{"formula": "monoclinic AsCd2P", "sg": "No. 14", "xc": "HSE06", "enthalpy of formation [eV per atom]": -0.11}
{"formula": "orthorhombic C2KLi (100) surface", "sg": "No. 62", "xc": "r2SCAN+rVV10", "remark": "perhaps lowered by a distortion", "E_surf [J/m²]": 0.44}
{"formula": "cubic AuMgZn2 (110) surface", "sg": "No. 216", "xc": "r2SCAN", "work function [eV]": 4.15}
{"formula": "Cu9Cd3O16", "sg": "P-4", "xc": "r2SCAN+U with the gap of HSE06, with independent particles", "thin-film extinction coefficient (k) at λ = 365 nm": 1.64, "optical constant n of the film at a wavelength of 365 nm": 3.76}